DD-PBE0 predicts that self-trapped holes (a peroxide at charge +2) in amorphous In-Ga oxide (In:Ga = 3:1) (on atoms within a few Å of an O site at the top of the valence band, originally bonded to In at 2.02 Å, In at 2.05 Å, In at 2.10 Å, Fermi level at the conduction band minimum, against the perfect film) (remark: a learned potential made the glass; not checked against measurements, and a related check on crystals missed; a single hole may be bound too weakly; one site in one model) has a defect formation energy E^f[X^q] for q = +1 of 2.11 eV. optB88-vdW//rev-vdW-DF2 gives cyclo[C(CH2CH3)CH2CH2CH2CH2] adsorbed on Ru(0001) (remark: the same calculation in rev-vdW-DF2 missed its lab check; some starts fell apart, so it may be short-lived) a reaction energy of formation from gaseous CH4 and gaseous H2 of 4.49 eV. r2SCAN+rVV10//rev-vdW-DF2 predicts that Al(C2H5) on Al/Ni-terminated NiAl(110) (remark: the same calculation in rev-vdW-DF2 missed its lab check) has a formation energy (reference species: Al(s), CH4(g), H2(g)) of 0.45 eV. r2SCAN+rVV10//rev-vdW-DF2 gives CH3CHCH2N(CH3)CH3 on Ni/Si-terminated NiSi(111) (remark: the same calculation in rev-vdW-DF2 missed its lab check) a formation energy referenced to gas-phase CH4, NH3 and H2 of 2.80 eV.